crystal; system; method; remark; e²qQ/h of ⁴⁷Ti [MHz]; EFG asymmetry parameter η
tetragonal O₃SrTi; W-on-Ti substitution, charge +1, spin 1/2, about C1 symmetry, nucleus: Ti with 6 O at 1.88 to 2.02 Å, 3.92 Å from the atom with the most spin; HSE06 hybrid DFT; "not checked against measurements; some of the distortion may be the host's own"; -2.88; 0.41